Calculated properties

compound & space group & case & method & remark & shortest bond length of Ru at the dislocation core in the 0 charge state [angstrom] & Loewdin partial charge of the ruthenium atom at the dislocation core, for overall defect charge 0 [e] & distance of the lowest-energy site from the dislocation core centre, charge state 0 [angstrom] & excess Voronoi cell volume in the defect-free core at its preferred segregation site (charge state 0) [%] \\
\hline
Si & Fd$\bar{3}$m & Ru substituting for Si at the Lomer dislocation, Burgers vector 1/2⟨110⟩, line along ⟨110⟩, glide plane (001), core structure: 5/7 ring, one defect per 15.4 Å of line & r2SCAN & the crystal between the cell's cores is strongly sheared & 2.23 & 0.08 & 7.9 & -1.8 \\